Simulation summary

Ga1 In1 O6 Sc2 (R3) was studied in DFT-LDA (remark: doubtful: it includes the strain energy of another functional's geometry), where its mixing energy relative to ScInO3 and ScGaO3 in the R3c structure equals 7.810 meV/atom.